A Sb atom (in C5H14OSbSeSi; bonded to O and Se, and to O of the surface) of the adsorbed product of the step O-Sb(OEt)2* + Se(SiMe3)2 → O-Sb(OEt)(Se(SiMe3))* + SiMe3(OEt) (earlier: Sb(OEt)3 binds at O-H and loses OEt as EtOH) on α-cristobalite SiO2(101) with 4.9 single silanols per nm² (coverage 0.61 per nm²) was studied in PBEsol ΔSCF on r2SCAN+rVV10 geometries (remark: its lab check passed, but had no case like this; its calibration, in a metal, may not carry over; the product may have lower forms; less sure, as electrons probably drifted into a level that the hole pulls down), where its Sb 3d5/2 core ionization energy (relative to the vacuum level of the surface with no adsorbate, calibrated using one experimental peak) equals 535.77 eV.